Calculations on tetragonal Mo1 Ta1 W6 (P4/mmm) with HSE (remark: doubtful: it includes the strain energy of another functional's geometry) yield a formation enthalpy of -0.06 eV atom⁻¹.

Calculations on Ba2OsH6 (Fm-3m) with GGA-PBEsol yield a formation enthalpy of -0.59 eV atom⁻¹.

With HSE, we obtain for tetragonal Hf1 O4 V1 (I4₁md) a formation enthalpy of -3.02 eV atom⁻¹.

With DFT-LDA, we obtain for cubic Ba1 Cs1 H6 Ir1 (F-43m) (remark: doubtful: it includes the strain energy of another functional's geometry) a formation enthalpy of -0.61 eV atom⁻¹.

Calculations on cubic Ag1 Au1 In1 Y1 (F-43m) with DFT-LDA yield a formation enthalpy of -0.62 eV atom⁻¹.

Calculations on rhombohedral ordered VGe₀.₇₅Sn₀.₂₅ (R3m) with HSE yield a formation enthalpy of 0.05 eV atom⁻¹.

With RPA@PBEsol, we obtain for rhombohedral C1 Cr1 N1 Zr1 (R3m) (remark: not the ground state; doubtful: it includes the strain energy of another functional's geometry) a formation enthalpy of -0.76 eV atom⁻¹.

With HSE, we obtain for Hf2SnS3Se3 (R3) (remark: doubtful: it includes the strain energy of another functional's geometry) a formation enthalpy of -1.18 eV atom⁻¹.